First-principles data

HSE06 gives NiCrF6 (R-3, #148) (remark: without LO-TO splitting) a highest optical phonon frequency at Γ of 663 1/cm.
r2SCAN predicts that Mg2Ni3Si Laves phase has a DOS near EF (about ±0.2 eV) of 0.378 states/eV per atom.
PBEsol0 predicts that BaSrCa2Sb2O (I4mm, #107) (under biaxial strain of -3.6% in the (001) plane) (remark: without LO-TO splitting) has a highest optical phonon frequency at Γ of 343 1/cm.
rMS-RPBEl predicts that ZrRuFeSn (F-43m) (+1.6% uniaxial strain along [110]) has a theoretical direct band gap of 0.315 eV.
HSE06 predicts that NaAg4Cl5 (I4/mmm, #139) ([001] axis strained by +1.5%, remaining dimensions unchanged) has a theoretical direct band gap of 3.921 eV, an E_strain of 0.771 meV/atom and a uniaxial stress (tension positive) of 0.725 GPa.
evGW0@r2SCAN predicts that C2Br4S2 (P21/c) has a theoretical Eg of 4.58 eV.
EAM (force field) predicts that TiCo2Pt (P4/mmm, #123) (-2.25% (001) biaxial strain, out-of-plane dimension fixed) (remark: doubtful: it relaxed to a cell whose proportions differ from the given one's by over 8%) has an E_strain of 18.69 meV/atom and a mean in-plane stress (negative in compression) of -10.41 GPa.
rVV10 gives Pd6GeSi2 (P-62m, #189) a volume per atom of 15.1 Å3/atom.